First-principles data

| Formula | Symmetry | System | Functional | Remark | Result |
|---|---|---|---|---|---|
| Al(111) (clean surface) | - | ordered monolayer of the carboxylic acid C8H8O2 (R-COOH → RCOO* + ½ H2, R = benzyl), 4.84 molecules per nm², 2 per cell | rev-vdW-DF2 | this kind of calculation missed its lab check | monolayer thickness (from the uncoated surface's top atom to the molecules', not counting H) 7.5 Å |
| GaN with dual cation substitution by Ca (16.7%) and Si (16.7%) in the layered-hexagonal (h-BN-type) phase, layers held planar | - | clamped to the wurtzite phase's (0001) plane at 0% biaxial strain, one quasi-random Ga32Ca8Si8N48 cell | r2SCAN+rVV10 | not checked against measurements | lattice constant a 3.233 Å; lattice constant c 5.138 Å |
| fluorite CaF$_{2}$ | - | K$_{i}$, in the lowest form on its migration path | DFT-PBEsol | not checked against measurements | isotropic principal value of the elastic dipole (positive if it expands the crystal) (charge +1, Fermi level at the valence band top) 11.2 eV |
| amorphous In-Ga-Zn-O (In:Ga:Zn = 10:1:1) | - | In atom (with a share of the trapped electrons; neighbours O at 2.15, 2.16, 2.26 and 2.28 Å; nearest metal In at 3.10 Å; 4.09 Å from the defect) at interstitial H (charge -1; as a hydroxyl; nearest metals In at 2.7 Å, In at 2.8 Å, Zn at 2.9 Å, In at 3.2 Å and In at 3.3 Å) | r2SCAN ΔSCF | not checked against measurements; a learned potential made the glass; it may ionize in a larger cell; metals trap two of the electrons, and in HSE06 such forms are almost never as stable as charge +1; without the cell's charged background, about 0.2 eV higher per unit of positive charge | core-level In 3d binding-energy shift (relative to its element's mean in the defect-free film) -0.12 eV |
| zincblende InP | F$\bar{4}$3m, cubic | Si$_{In}$-O$_{P}$ complex, charge +2, Cs symmetry, local vibrational mode: the 5th highest of 7 found about its light atoms, in a phonon gap | DFT-r2SCAN | the defect has a further local mode, which wasn't calculated | share of the mode's kinetic energy (on a P 2.40 Å from the defect's Si) 0.50; share of the mode's kinetic energy (on the defect's O) 0.12; share of the mode's kinetic energy (on a P 2.32 Å from the defect's Si, the higher in share of 2 such) 0.09; share of the mode's kinetic energy (on a P 2.32 Å from the defect's Si, the lower in share of 2 such) 0.08; share of the mode's kinetic energy (on the defect's Si) 0.04 |
| antipolar orthorhombic (Pbca) ZrO2 with uncompensated vacancies on 1.56% of the O sites | - | clamped to the polar phase's (111) plane at -2% biaxial strain, in its own lowest orientation, Zr32O63 cell | DFT-r2SCAN | not checked against measurements | shortest edge of the pseudocubic cell 5.016 Å; middle edge of the pseudocubic cell 5.053 Å; longest edge of the pseudocubic cell 5.233 Å |
| monoclinic HfO2 | P21/c | N on O's site next to Nb on Hf's site, charge +1, spin 1/2, on the O site with 3 Hf at a mean 2.08 Å, about C1 symmetry, nucleus: Nb with 6 O at 1.92 to 2.20 Å and 1 N at 2.01 Å, part of the defect, 2.01 Å from the atom with the most spin | PBEsol on HSE06 geometries | transition-metal guests' couplings missed their lab check; this charge is never the stable one | isotropic ⁹³Nb hyperfine coupling a -40.3 MHz; axial ⁹³Nb hyperfine coupling b (A∥ = a + 2b) -2.29 MHz |
| hexagonal La$_{2}$O$_{3}$ | - | Zn$_{La}$, charge 0, spin 1/2, about Cs symmetry | DFT-HSE06 | a lower, rearranged state exists | net spin on all the La atoms -0.01 electrons; net spin on all the O atoms 1.01 electrons; net spin on all the Zn atoms 0.00 electrons |
| the aqueous cleavage of the Si-Cl bond of SiCl2(OH)-Cl by water (helped by HF) | - | 3 further explicit waters, etchant at 1 mol/L, associative path | ωB97M-V/C-PCM//B3LYP-D4 | this method missed its lab check; another of the molecules may react from a side branch more easily | Gibbs energy barrier at 25 °C (largest rise from the reactants or any minimum reached first) 54.6 kJ/mol |
| missing oxygen atom in amorphous In-Zn oxide with an In-to-Zn atomic ratio of 1:3 | - | mean over samples | HSE06 (relaxed in HSE06) + transition-state theory with r2SCAN prefactors | a learned potential made the glass; not checked against measurements | log10 of the defect's diffusivity in cm²/s (charge +2, at 100 °C) -19.5; log10 of the defect's diffusivity in cm²/s (charge +2, at 200 °C) -15.6; log10 of the defect's diffusivity in cm²/s (charge +2, at 300 °C) -13.1; log10 of the defect's diffusivity in cm²/s (charge +2, at 400 °C) -11.4 |
| amorphous In-Ga-Zn-O (In:Ga:Zn = 3:1:2) | - | In atom (bonded to 6 O; to 5 O without the defect; 3.57 Å from the defect) at interstitial H (charge -1; as H on metal; nearest metals In at 1.9 Å, In at 2.0 Å, Zn at 2.3 Å, Zn at 2.8 Å and In at 3.2 Å) | DFT-r2SCAN | such values missed their lab check, which had only other elements; a learned potential made the glass; usually not the lowest form at this charge | quadrupole coupling C_Q of ¹¹⁵In -358 MHz; field-gradient asymmetry η 0.69 |
| w-AlN | - | S$_{N}$-C$_{N}$ complex, in its lowest form at each charge | DFT-HSE06 | the pair may not be bound; not checked against measurements | transition level above valence band (+2/+1) 0.43 eV; pressure coefficient of the transition level's height above the valence band (+2/+1) 11 meV/GPa; pressure coefficient of the transition level's depth below the conduction band (+2/+1) 33 meV/GPa |